grain boundary diffusion of B along the Σ3(111)[1-10] symmetric tilt boundary of fcc Rh / DFT (r2SCAN) (remark: this method missed its lab check) / activation energy Q for diffusion parallel to [1-10], incl. any defect formation: 1.66 eV / activation energy Q for diffusion parallel to [11-2], incl. any defect formation: 1.66 eV / activation energy in the easiest direction minus the bulk value: -0.51 eV / lowest grain-boundary diffusion activation energy relative to bulk, including the segregation energy: -0.50 eV
aqueous cleavage of the Sn-O bond of Sn(CH3)(OH)2-OSn(OH)2CH3 (a cluster model of a tin-oxo resist) by Cl⁻, 3 further explicit waters, etchant at 1 mol/L, a path on which the metal first binds the new group / LC-ωPBE-D3(BJ)/SMD//B3LYP-D4 (remark: this method missed its lab check; the change with temperature is unreliable; the metal has fewer neighbors than in many solids, so may react far more easily than its film; the metal may hold too few waters; ωB97M-V's barriers on metals are below measured ones; forms with a further bridge, which can be much lower, were left out) / decadic logarithm of the Eyring–Polanyi rate per bond in s⁻¹ at 80 °C with etchant at 1 mol dm⁻³: 9.1
initially bare amorphous HfO$_2$, then with 15.1 HF per nm² added, recoil ejection of HfF3 from the surface, kick along the outward normal to the group HfF3 as a whole, which has 3 Hf-F bonds to the surface and whose Hf lies 1.54 Å below the highest atom, 1.19 nm² cell at 0 K, one trajectory after a recoil of 14.88 eV, the departing fragment being the kicked atoms with any ligands that hung on them, less any that have broken away / r²SCAN molecular dynamics (remark: may be off, as the trajectory didn't conserve energy well; a learned potential made the glass) / elevation gain of the departing fragment at 14.8 fs: 0.51 Å / elevation gain of the departing fragment at 31.3 fs: 1.04 Å / elevation gain of the departing fragment at 47.8 fs: 1.52 Å / elevation gain of the departing fragment at 67.3 fs: 2.03 Å / elevation gain of the departing fragment at 88.3 fs: 2.52 Å / elevation gain of the departing fragment at 110.8 fs: 3.02 Å
WSi2 in I4/mmm, free-standing 1.14 nm thick (110) film, 5 atomic layers, with 5.6 N atoms/nm² adsorbed in an ordered layer on the top face, 300 K, current along [1-10] / PBEsol on rescaled r²SCAN geometries (remark: not checked against measurements) / ballistic-limit G/W: 7.23 G₀/nm / Sharvin conductance per unit cross section G$_{Sh}$/A: 0.493 ×10¹⁵ S/m² / (G$_{bal}$/A)/(G$_{bal}$/A)_bulk: 3.59 / conductivity normalised by its bulk value at the same constant τ: 1.51 / G$_{bal}$/G$_{bal}$,clean along the same crystal direction: 1.04
zinc-blende SiGe in F-43m, no. 216, substitutional mercury on the silicon site, an ordered alloy, charge +1, spin 3/2, about Td symmetry, nucleus: Si with 4 Ge at 2.38 to 2.40 Å, 3.96 Å from the atom with the most spin, mean of 12 alike / DD-PBE0 on HSE06 geometries (remark: the ground state is unsure; probably depends on the cell's size; sensitive to the k-mesh) / integrated spin magnetization in the atom's Voronoi volume: 0.036 electrons
amorphous Ga-Zn mixed oxide with a molar Ga-to-Zn ratio of 1:1, O atom (bonded to 1 Ga and 2 Zn; 3.07 Å from the defect) at an O vacancy (charge 0; the missing O was bonded to 2 Ga and 1 Zn; nearest metals Ga at 1.4 Å, Zn at 1.9 Å, Ga at 2.0 Å, Ga at 3.3 Å and Ga at 3.4 Å) / DFT (r2SCAN) (remark: not checked against measurements; a learned potential made the glass; with the core hole its sign may differ) / initial-state O 1s core-level binding energy shift relative to the O average in the defect-free film: -0.59 eV / O 1s binding energy shift without final-state effects, relative to the same atom in the absence of the defect: -0.03 eV
the reaction MoP(PF3)* → Mo(PF3)* + P* on Mo/N-terminated β-Mo2N(001) / r²SCAN+rVV10//rev-vdW-DF2 (remark: the same calculation in rev-vdW-DF2 missed its lab check; the saddle has no imaginary mode on a rigid slab; the barrier may be too low, as DFT didn't follow the whole path) / energy barrier for the surface reaction from the adsorbed initial state: 1.01 eV
reaction MoH2Cp2* → MoHCp2* + H* on Mo(321) / rev-vdW-DF2 (remark: this method missed its lab check; an adsorbate's ring lies on the surface, and has nearly left its metal; the barrier may be too low, as DFT didn't follow the whole path; it probably has a faster way to split) / energy barrier for the surface reaction from the adsorbed initial state: 0.08 eV
hexagonal La$_2$O$_3$ in P-3m1, no. 164, oxygen vacancy adjacent to substitutional hafnium on the lanthanum site, in its lowest form at each charge / DFT (r2SCAN) (remark: its two charges lie on unlike sites or axes; not checked against measurements) / (2+/+) charge transition level above the VBM: 3.61 eV / shift per unit pressure of the (+2/+1) defect level measured from the valence band edge, E$_T$ − E$_V$: 28 meV/GPa / pressure coefficient of the (+2/+1) transition level relative to the conduction band, as depth below the CBM: -26 meV/GPa
cubic AuAl$_2$ in Fm-3m, no. 225, Ar bound to the Al vacancy, Ar next to 4 Au and 6 Al / DFT (r2SCAN) (remark: not checked against measurements) / binding energy E$_b$ between the vacancy and the Ar interstitial (zero-point vibrations omitted, positive if binding is favourable): 2.89 eV / binding energy E$_b$ between the vacancy and the Ar interstitial (zero-point vibrations included, positive if binding is favourable): 2.90 eV
(111) facet of In$_2$O$_3$ in the bixbyite structure, hydroxylated to 3.4 bridging OH per nm², surface In atom (bonded to 5 O; 1.5 Å below the adsorbate-free surface's top heavy atom) beside the adsorbed product of the step O-GaMe2* + H2O → O-GaMe(OH)* + CH4 (earlier: GaMe3 binds at O-H and loses Me as CH4), coverage 0.56 per nm² / PBEsol ΔSCF on r²SCAN+rVV10 geometries (remark: its lab check passed, but had no case like this; its calibration, in a metal, may not carry over; the product may have lower forms) / In 3d5/2 BE (vs. E$_{vac}$ of the adsorbate-free surface, one-point calibration to experiment): 448.68 eV
reaction HfH(cyclo[CCHCHCHCH])(NH)Cl* → HfH(cyclo[CCHCHCHCH])Cl* + NH* on Hf/N-terminated HfN(100) / optB88-vdW//rev-vdW-DF2 (remark: this method puts whole depositions too far uphill) / reaction energy relative to isolated adsorbed species, without coadsorbate interactions: 1.32 eV
diamond(111) otherwise covered with H, reaction SiH3* → SiH2* + H* (decomposition of an adsorbed fragment; the group's H moves to a surface C atom that is two bonds from its site) at two neighbouring top atoms (C-SiH3 and bare C), 0.88 nm² cell / transition-state theory on HSE06-D3(BJ)//r²SCAN+rVV10 (remark: r2SCAN+rVV10 missed its lab check on barriers) / base-10 logarithm of the rate constant in s⁻¹ for crossing the activation barrier at 700 °C: 10.4 / base-10 logarithm of the rate constant in s⁻¹ for crossing the activation barrier at 900 °C: 10.8 / base-10 logarithm of the rate constant in s⁻¹ for crossing the activation barrier at 1100 °C: 11.1
aqueous Si–Ge oxidation reaction between H$_2$O$_2$ and the Si(OH)F$_2$–GeH$_3$ molecular cluster model of SiGe, 3 further explicit waters, etchant at 1 mol/L, multistep oxidation / LC-ωPBE-D3(BJ)/SMD//B3LYP-D4 (remark: this method missed its lab check; the change with temperature is unreliable; ωB97M-V's barriers for Ge and SiGe are far above those from measured etch rates) / decadic logarithm of the Eyring–Polanyi rate per bond in s⁻¹ at 80 °C with etchant at 1 mol dm⁻³: -1.5
amorphous multicomponent oxide with In, Ga and Zn cations in a mole ratio of 3:2:1, In atom (neighbours O at 2.04, 2.13, 2.22, 2.43 and 2.60 Å; H at 1.79 Å; nearest metal Ga at 3.14 Å; 1.79 Å from the defect) at interstitial H (charge -1; as H on metal; nearest metals In at 1.8 Å, Ga at 1.9 Å, Ga at 2.3 Å, In at 2.6 Å and Ga at 3.7 Å) / DFT (r2SCAN) (remark: such values missed their lab check, which had only other elements; a learned potential made the glass; usually not the lowest form at this charge; includes a lasting rearrangement of the glass) / indium-115 quadrupolar coupling C_Q: -365 MHz / EFG tensor asymmetry: 0.51
hydroxylated α-cristobalite SiO$_2$(101) (single silanols, 4.9 OH/nm²), reaction O-Ti(OMe)3* + H2O → O-Ti(OH)(OMe)2* + MeOH (co-reactant's ligand exchange; following O-H* + Ti(OMe)4 → O-Ti(OMe)3* + MeOH; the grafted Ti is bonded to one O and one OH of the surface), 1.63 nm² cell / r²SCAN+rVV10 (remark: this method missed its lab check on barriers) / E(TS) − E(adsorbed reactants): 0.32 eV / TS energy relative to isolated reactants: -0.48 eV / activation barrier for the reverse reaction, starting from the adsorbed products: 0.19 eV / largest energy rise from any state to any later state along the reaction coordinate, including product desorption: 0.97 eV
H-terminated Ge(111) (one H per surface Ge atom), etch step (*Ge)SiF3 + HF(g) + H2O(g) → *GeH + H2O(g) + SiF4(g) (HF breaking the last Si-Ge back bond, with H2O as the proton's relay), 1.25 nm² cell / HSE06-D3(BJ)//r²SCAN+rVV10 (remark: r2SCAN+rVV10 missed its lab check on barriers; other bonds change too) / E(TS) − E(adsorbed reactants): 1.26 eV / TS energy relative to isolated reactants: 0.51 eV / E$_a$,rev (from adsorbed products): 1.82 eV
wurtzite GaN in P6$_3$mc, no. 186, native nitrogen interstitial adjacent to substitutional manganese on the gallium site, charge +1, spin 2, about Cs symmetry, nucleus: Ga with 4 N at 1.89 to 1.91 Å, 3.54 Å from the atom with the most spin / hybrid DFT (HSE06) (remark: a state with opposed spins is lower; not HSE06's ground state; the isotropic part lacks core polarization) / isotropic hf interaction constant a of ⁶⁹Ga: -14.4 MHz / ⁶⁹Ga anisotropic hyperfine parameter b (A∥ = a + 2b): -1.42 MHz
barium-doped ZrO$_2$, monoclinic P21/c polymorph, 6.25% cation-site substitution, 3.12% of O sites vacant as compensation, clamped to the polar phase's (111) plane at 0% biaxial strain, in its own lowest orientation, one quasi-random Zr30Ba2O62 cell / HSE06 on r²SCAN+rVV10 geometries (remark: not checked against measurements; the monoclinic phase is strongly distorted) / HOMO energy relative to the polar Pca2_1 film, anion-aligned: -0.13 eV / conduction-band-minimum shift from the polar Pca21 film's value, anion-aligned: -0.01 eV
ZrCl$_4$ on an initially clean, non-crystalline Al$_2$O$_3$ surface, coverage 0.90 per nm², reacted: split into ZrCl3 (on Al and O) and Cl (on Al), 1 Zr-Cl bond opened / rev-vdW-DF2//r²SCAN+rVV10 (remark: not checked against measurements; one small patch, and a learned potential made the glass; other products may be lower) / reactive adsorption energy from the gas (negative if exothermic): -2.85 eV
(K,Nb)-substituted perovskite CaTiO$_3$ with 2 K_Ca and 2 Nb_Ti in a 8-f.u. cell, one quasi-random cell, stress-free, space group Cc / HSE06 on r²SCAN+rVV10 geometries (remark: not checked against measurements) / calculated bandgap energy: 3.8 eV
amorphous In-Zn mixed oxide with a molar In-to-Zn ratio of 5:1, H atom (neighbours Zn at 1.64 Å (which has 2 O), In at 1.91 Å (6 O); nearest O at 2.35 and 2.39 Å) at an O vacancy with one H 2.3 Å away (charge -1; as H on metal; the missing O was bonded to 1 In and 2 Zn; the metals nearest to the vacant site are Zn at 1.5 Å, Zn at 1.6 Å, In at 1.8 Å, In at 3.0 Å and In at 3.7 Å) / LAK on r²SCAN geometries (remark: such values missed their lab check, which had only other elements; a learned potential made the glass; it may ionize in a larger cell; metals trap two of the electrons, and in HSE06 such forms are almost never as stable as charge +1) / ²H quadrupolar coupling constant (C_Q): 0.069 MHz / EFG tensor asymmetry: 0.34
zero-bias junction of w-ZnO(0001) with N-terminated TiN(111) on both sides, 8 cation planes thick, rock-salt TiN strained to fit the film, single domain / LDA on r²SCAN+rVV10 geometries (remark: not checked against measurements; an electrode reconstructed; an interface reacted; a band edge may be pinned at the Fermi level) / through-thickness electric field in the film (positive along P, negative against it): -1.7 MV/cm
interstitial molecular O$_2$ in amorphous indium gallium oxide (In:Ga = 1:5), at a site beside a void where it rests at charge 0 as a triplet O2 molecule, with O bonded to no metal, and O bonded to no metal / DD-PBE0 (remark: a learned potential made the glass; not checked against measurements, and a related check on crystals missed; one site in one model) / effective correlation energy U: -0.41 eV
CH$_3$CH(CH$_3$)NCHCH$_3$* on Al/Cu-terminated η2-CuAl(001), Miller indices in the b < c < a setting / detailed balance with unit sticking on optB88-vdW//rev-vdW-DF2 (remark: the same calculation in rev-vdW-DF2 missed its lab check on binding energies) / log10(k$_{des}$/s⁻¹) at 200 °C: -1.0 / log10(k$_{des}$/s⁻¹) at 300 °C: 2.4 / log10(k$_{des}$/s⁻¹) at 400 °C: 4.8
La$_2$Hf$_2$O$_7$ in non-crystalline form, reaction La-O + NH3 → La-NH2 + H-O of one molecule with one La-O bond, at one 2.41 Å bond picked for a low transition state and for a low product, with the attacked La bonded to 6 O, and the leaving O to 1 Hf and 2 La at angles of 86° and 117° to the bond / PBE0-D3(BJ) on r²SCAN+rVV10 geometries (remark: barely checked against measurements; a learned potential made the glass; other bonds change too; probably about 0.2 eV too low, to judge by coupled cluster on molecules; the search is unsure in glasses with a metal; the energy may include a settling of the glass) / saddle-point energy (isolated molecule + pristine glass taken as zero): 0.00 eV
SiO2 on the polar faces of 4H-SiC, C atom (bonded to 2 H at 1.08 to 1.10 Å and 2 Si at 1.95 to 1.98 Å; bonded to the added H; 0.7 Å into the amorphous SiO2 from the interface at the Si face (0001) of 4H-SiC) at interstitial H (charge +1; 1.1 Å into the amorphous SiO2 from the interface at the Si face (0001) of 4H-SiC) in a stack / HSE06 ΔSCF (remark: atoms' shifts narrowly missed their lab check; one small model of the interface; includes this model's interface dipole) / C 1s binding energy minus its average over interior sites of the 4H-SiC without the defect: 0.93 eV
RuCl2(CO)3* → RuCl2(CO)2* + CO* step on Al-terminated RuAl(100) already holding 3.7 C2H5* per nm², slab cell with a surface area of 1.07 nm² / harmonic transition-state theory on rev-vdW-DF2 (remark: this method missed its lab check on clean surfaces' barriers; may be too fast, as any rise to the separated fragments isn't counted) / log10(reaction probability per collision from the gas) at 300 °C, site blocking by the layer ignored: 0.0
SiF$_3$-NHSiF$_3$ + HF reaction in water (Si–N bond breaking, silicon nitride cluster model), 3 further explicit waters, etchant at 1 mol/L, associative path / LC-ωPBE-D3(BJ)/SMD//B3LYP-D4 (remark: this method missed its lab check; the change with temperature is unreliable; ωB97M-V's Si-N barriers are far below those from measured etch rates) / decadic logarithm of the Eyring–Polanyi rate per bond in s⁻¹ at 80 °C with etchant at 1 mol dm⁻³: 7.3
the reactant complex of the gas-phase protolysis MoH2(EtCp)2 + HI → MoH2(EtCp)I + EtCpH, singlet; EtCpH: 1-ethylcyclopentadiene / ωB97X-D3(BJ) / H–C separation for the bond created by the reaction: 2.76 Å / bond order (Mayer) of the H–C bond formed on going from reactants to products: 0.00
Ti2N in P42/mnm, Ga on N's site / DFT (r2SCAN) (remark: not checked against measurements) / solution energy of Ga relative to bulk Ga and N$_2$: 6.77 eV
cubic Ga$_3$AlP$_4$ in P-43m, no. 215, substitutional bismuth on the gallium site, an ordered alloy, in the growth that favours it most, with chemical potentials relative to the elements of 0 eV for Bi and -1.05 eV for Ga / r²SCAN with HSE06 band edges (remark: not checked against measurements) / E$_{form}$ at the VBM (q = +2): 0.47 eV / E$_{form}$ at the VBM (q = +1): 0.94 eV / E$_{form}$ at the VBM (q = 0): 2.02 eV / E$_{form}$ (E$_F$ at midgap): 2.02 eV